Calculations on BaRhZn2 (space group R-3m) with DFT-r2SCAN (remark: doubtful) yield a mean Fermi velocity of 4.082 10⁵ m/s.

With revTPSS, we obtain for ScZrRuIr (space group F-43m) (remark: doubtful) a mean Fermi velocity of 3.607 10⁵ m/s.

Calculations on ZnRh2In (space group Fm-3m) (on the lattice of LiRh2In) with DFT-HSE06 (remark: doubtful) yield a mean Fermi velocity of 8.712 10⁵ m/s.

Calculations on LaRu (space group Pm-3m) with r²SCAN+SOC (remark: doubtful) yield a mean Fermi velocity of 6.653 10⁵ m/s.

With DFT-PBEsol, we obtain for ZrAuLi (space group I4mm) (in the ZrAuCu lattice) a mean Fermi velocity of 2.003 10⁵ m/s, a Drude plasma energy (mean over directions) of 1.576 eV, a Drude plasma energy (in the basal plane) of 1.686 eV, a Drude plasma energy (along c) of 1.328 eV, a resistivity times mean free path, ρλ (mean over directions) of 51.42 10⁻¹⁶ Ω m² and a resistivity times mean free path, ρλ (in the basal plane) of 46.28 10⁻¹⁶ Ω m².

Calculations on ordered W0.5Mo0.5Al (space group Pm) (in the WMoNi2 lattice) with rSCAN (remark: doubtful) yield a mean Fermi velocity of 5.500 10⁵ m/s.

With DFT-HSE06, we obtain for Pd3In (space group Pm-3m) (biaxially strained by +1.5% in the (111) plane) a mean Fermi velocity of 5.231 10⁵ m/s, an energy relative to the unstrained cell of 5.166 meV/atom and a mean in-plane stress, positive in tension of 3.287 GPa.

With DFT-HSE06, we obtain for CuAuIn2 (space group P4/mmm) (pressure: 10 GPa) (remark: doubtful) a mean Fermi velocity of 12.35 10⁵ m/s.

Calculations on Cd2ScGe (space group P4/mmm) with DFT (LDA) (remark: doubtful) yield a mean Fermi velocity of 7.235 10⁵ m/s.

Calculations on SrYAg2 (space group P4/mmm) with DFT-r2SCAN yield a mean Fermi velocity of 4.697 10⁵ m/s, a Drude plasma energy (mean over directions) of 4.768 eV, a Drude plasma energy (in the basal plane) of 5.019 eV, a Drude plasma energy (along c) of 4.222 eV, a resistivity times mean free path, ρλ (mean over directions) of 11.81 10⁻¹⁶ Ω m² and a resistivity times mean free path, ρλ (in the basal plane) of 11.02 10⁻¹⁶ Ω m².

With DFT-PBEsol, we obtain for MgScY (space group I4mm) a mean Fermi velocity of 1.800 10⁵ m/s, a Drude plasma energy (mean over directions) of 2.642 eV, a Drude plasma energy (in the basal plane) of 2.956 eV, a Drude plasma energy (along c) of 1.863 eV, a resistivity times mean free path, ρλ (mean over directions) of 14.07 10⁻¹⁶ Ω m² and a resistivity times mean free path, ρλ (in the basal plane) of 11.33 10⁻¹⁶ Ω m².

With DFT (LDA), we obtain for ordered In0.5Al0.5Zn (space group P4/mmm) (remark: doubtful) a mean Fermi velocity of 10.69 10⁵ m/s.